First-principles data

* TiCoSi [P-62m], (0001) in-plane biaxial strain of -0.5%: DFT (PBE) a-axis length 5.993 angstrom, unit-cell edge length c 3.732 angstrom, density ρ 5.788 g/cm³, mean NN distance 2.409 angstrom, min. Si–1NN distance 2.318 angstrom, longest center-to-vertex distance in the Si coordination polyhedron 2.612 angstrom
* Be2Ta [Fd-3m], at 6 GPa: r2SCAN meta-GGA a-axis length 6.437 angstrom, density ρ 9.908 g/cm³, mean NN distance 2.407 angstrom, min. Be–1NN distance 2.276 angstrom, longest center-to-vertex distance in the Be coordination polyhedron 2.276 angstrom, volume strain εV -3.218 %; vs measured: Be2Ta (Fd-3m) at ambient pressure: density 9.79 g/cm³ (powder, pycnometry); Be2Ta (MgCu2 type, Fd-3m) at ambient pressure: a = 6.51 Å